Relaxed structures from a DFT study of C on As's site next to O on As's site in AlAs (F-43m)

They can include metastable forms, forms that only their symmetry keeps from distorting, and reference structures, such as a clean host or a free molecule. Many lattices were held, and may come from another functional. Learned potentials proposed many of the starting structures, and made any amorphous part.

A supercell with the defect (32 Al, 30 As, 1 C and 1 O atoms), relaxed in r2SCAN:
64
Lattice="0 0 11.3573 0 11.3574 0 -11.3574 0 0" pbc="T T T"
Al -0.034 0.043 0.004
Al -5.591 0.049 0.081
Al -0.234 5.539 0.139
Al -2.834 8.549 0.066
Al -2.558 3.091 0.232
C -1.389 4.346 1.333
As -9.991 1.509 1.408
As -7.059 4.268 1.411
As -9.992 7.068 1.381
As -7.104 9.969 1.442
As -4.045 1.484 1.526
As -4.179 7.036 1.456
As -1.42 10.048 1.54
Al -11.306 3.41 2.269
Al -2.558 5.447 2.587
Al -5.607 2.847 2.832
Al -8.495 5.721 2.801
Al -11.345 8.52 2.834
Al -5.631 8.51 2.828
Al -8.558 0.058 2.858
Al -2.686 0.147 3.188
As -7.074 1.434 4.244
As -4.045 4.153 4.194
As -9.991 4.272 4.17
As -1.437 7.052 4.177
As -7.073 7.106 4.267
As -4.242 9.949 4.292
As -10.06 10.051 4.265
O -1.749 1.063 4.615
Al -2.686 2.491 5.531
Al -0.347 0.125 5.553
Al -8.558 2.821 5.62
Al -5.591 5.598 5.63
Al -0.034 5.675 5.636
Al -2.853 8.454 5.665
Al -8.576 8.553 5.666
Al -5.705 11.335 5.701
As -10.06 1.414 6.985
As -1.42 4.139 6.988
As -4.242 1.387 7.087
As -7.104 4.237 7.066
As -9.968 7.087 7.077
As -4.267 7.057 7.101
As -7.134 9.927 7.109
As -1.473 9.931 7.105
Al -8.576 0.013 8.484
Al -11.345 2.845 8.516
Al -5.631 2.851 8.526
Al -2.834 5.613 8.487
Al -8.534 5.681 8.515
Al -5.683 8.51 8.527
Al -0.007 8.508 8.528
Al -2.853 0.014 8.581
As -7.073 1.412 9.931
As -7.101 7.095 9.941
As -9.968 9.959 9.949
As -1.437 1.501 9.984
As -4.179 4.223 10
As -9.992 4.298 9.968
As -1.44 7.08 9.957
As -4.267 9.936 9.98
Al -8.495 2.877 11.316
Al -5.628 5.693 11.343
Al -8.534 8.521 11.355

A supercell with the defect (32 Al, 30 As, 1 C and 1 O atoms), relaxed in HSE06:
64
Lattice="0 0 11.3573 0 11.3574 0 -11.3574 0 0" pbc="T T T"
Al -0.034 0.044 0.004
Al -5.592 0.051 0.083
Al -0.242 5.541 0.138
Al -2.835 8.55 0.068
Al -2.554 3.094 0.235
C -1.385 4.345 1.334
As -9.987 1.509 1.404
As -7.059 4.269 1.41
As -9.995 7.066 1.379
As -7.105 9.969 1.442
As -4.044 1.485 1.525
As -4.177 7.035 1.457
As -1.42 10.049 1.542
Al -11.296 3.415 2.264
Al -2.554 5.444 2.584
Al -5.606 2.848 2.831
Al -8.494 5.723 2.801
Al -11.344 8.519 2.834
Al -5.63 8.509 2.827
Al -8.557 0.058 2.86
Al -2.687 0.148 3.19
As -7.072 1.434 4.245
As -4.044 4.154 4.193
As -9.987 4.275 4.17
As -1.438 7.051 4.176
As -7.073 7.107 4.268
As -4.243 9.948 4.294
As -10.062 10.052 4.266
O -1.748 1.066 4.613
Al -2.687 2.489 5.53
Al -0.352 0.125 5.553
Al -8.557 2.819 5.62
Al -5.591 5.596 5.629
Al -0.034 5.675 5.635
Al -2.854 8.453 5.666
Al -8.577 8.553 5.665
Al -5.706 11.334 5.702
As -10.062 1.413 6.984
As -1.42 4.137 6.987
As -4.243 1.385 7.087
As -7.104 4.237 7.067
As -9.968 7.086 7.077
As -4.269 7.055 7.101
As -7.136 9.926 7.11
As -1.475 9.93 7.106
Al -8.577 0.014 8.483
Al -11.344 2.845 8.517
Al -5.63 2.851 8.527
Al -2.834 5.611 8.486
Al -8.534 5.68 8.516
Al -5.684 8.51 8.527
Al -0.006 8.508 8.528
Al -2.854 0.013 8.583
As -7.073 1.412 9.929
As -7.102 7.094 9.942
As -9.968 9.959 9.95
As -1.438 1.503 9.985
As -4.177 4.221 10.002
As -9.995 4.3 9.97
As -1.444 7.082 9.954
As -4.269 9.936 9.981
Al -8.494 2.878 11.314
Al -5.627 5.693 11.343
Al -8.534 8.52 11.356

A supercell with the defect (32 Al, 30 As, 1 C and 1 O atoms), relaxed in PBEsol:
64
Lattice="0 0 11.3573 0 11.3574 0 -11.3574 0 0" pbc="T T T"
Al -0.036 0.044 0.002
Al -5.59 0.051 0.086
Al -0.245 5.538 0.141
Al -2.833 8.551 0.071
Al -2.554 3.094 0.236
C -1.394 4.349 1.33
As -9.99 1.506 1.408
As -7.059 4.269 1.41
As -9.998 7.062 1.375
As -7.106 9.969 1.442
As -4.039 1.484 1.521
As -4.174 7.032 1.464
As -1.421 10.051 1.543
Al -11.303 3.415 2.264
Al -2.554 5.442 2.585
Al -5.603 2.849 2.83
Al -8.496 5.721 2.801
Al -11.343 8.518 2.834
Al -5.631 8.51 2.826
Al -8.557 0.058 2.862
Al -2.68 0.153 3.189
As -7.069 1.435 4.243
As -4.039 4.157 4.195
As -9.989 4.272 4.172
As -1.443 7.051 4.172
As -7.073 7.107 4.27
As -4.241 9.952 4.288
As -10.064 10.053 4.269
O -1.74 1.072 4.607
Al -2.68 2.49 5.526
Al -0.351 0.128 5.551
Al -8.557 2.817 5.621
Al -5.59 5.593 5.628
Al -0.036 5.677 5.635
Al -2.855 8.453 5.664
Al -8.578 8.554 5.664
Al -5.705 11.334 5.702
As -10.064 1.41 6.983
As -1.421 4.136 6.985
As -4.241 1.39 7.085
As -7.106 4.236 7.067
As -9.968 7.086 7.077
As -4.269 7.055 7.102
As -7.135 9.925 7.111
As -1.475 9.93 7.106
Al -8.578 0.015 8.482
Al -11.343 2.845 8.518
Al -5.631 2.853 8.526
Al -2.833 5.608 8.485
Al -8.535 5.68 8.517
Al -5.684 8.509 8.528
Al -0.006 8.508 8.528
Al -2.855 0.015 8.583
As -7.073 1.409 9.929
As -7.101 7.092 9.944
As -1.443 1.506 9.985
As -4.174 4.215 10.004
As -9.998 4.304 9.974
As -1.444 7.081 9.955
As -4.269 9.934 9.982
As -9.968 9.959 9.95
Al -8.496 2.878 11.316
Al -5.623 5.693 11.343
Al -8.535 8.519 11.356

A supercell with the defect (32 Al, 30 As, 1 C and 1 O atoms), relaxed in RPBE:
64
Lattice="0 0 11.3573 0 11.3574 0 -11.3574 0 0" pbc="T T T"
Al -0.036 0.043 0.001
Al -8.535 8.518 0
Al -5.591 0.052 0.084
Al -0.245 5.534 0.145
Al -2.832 8.55 0.069
Al -2.558 3.092 0.235
C -1.398 4.343 1.336
As -9.994 1.501 1.417
As -7.061 4.267 1.412
As -9.998 7.06 1.376
As -7.106 9.968 1.441
As -4.043 1.483 1.517
As -4.176 7.033 1.463
As -1.421 10.048 1.539
Al -11.311 3.406 2.273
Al -2.558 5.444 2.587
Al -5.604 2.849 2.829
Al -8.501 5.715 2.805
Al -11.343 8.517 2.834
Al -5.632 8.51 2.825
Al -8.555 0.054 2.863
Al -2.679 0.156 3.176
As -7.068 1.435 4.243
As -4.043 4.162 4.196
As -9.994 4.262 4.178
As -1.444 7.051 4.174
As -7.074 7.105 4.269
As -10.059 10.049 4.271
As -4.24 9.955 4.284
O -1.722 1.092 4.587
Al -0.34 0.13 5.548
Al -2.68 2.503 5.523
Al -8.555 2.816 5.624
Al -5.591 5.595 5.627
Al -0.037 5.678 5.636
Al -2.855 8.457 5.663
Al -8.576 8.552 5.663
Al -5.702 11.335 5.701
As -10.059 1.408 6.987
As -1.422 4.139 6.988
As -4.239 1.395 7.082
As -7.106 4.237 7.068
As -9.967 7.085 7.077
As -4.268 7.056 7.101
As -7.134 9.926 7.11
As -1.471 9.933 7.103
Al -8.576 0.016 8.484
Al -11.343 2.845 8.519
Al -5.632 2.853 8.526
Al -2.832 5.61 8.487
Al -8.535 5.679 8.518
Al -5.684 8.509 8.527
Al -0.005 8.508 8.528
Al -2.854 0.015 8.579
As -7.074 1.411 9.932
As -7.101 7.092 9.944
As -1.444 1.505 9.985
As -4.176 4.216 10.003
As -9.998 4.302 9.976
As -1.441 7.08 9.956
As -4.268 9.935 9.98
As -9.967 9.959 9.951
Al -8.502 2.874 11.322
Al -5.626 5.692 11.344
